First-principles data

When hexagonal Co2Pt2GaGe (P-6m2) is calculated with DFT-PBEsol, the energy of formation is -0.22 eV per atom. When Cu2InGaO4 (C2/m) (at 7.5 GPa) is calculated with MACE-MPA-0 (machine-learned potential), the lowest optical phonon at the zone centre (negative if imaginary) is 83.61 cm⁻¹.